At the r²SCAN+rVV10 level, a rhenium-for-magnesium substitution in wolframite-type MgWO4 (space group P2/c) (1 in 4) shows an energy of substitution of 6.7 eV.

According to DFT (PBEsol), a tellurium-for-arsenic substitution in Cs2GeAs2 (space group Ibam) (1 in 12) has an energy of substitution of -0.1 eV.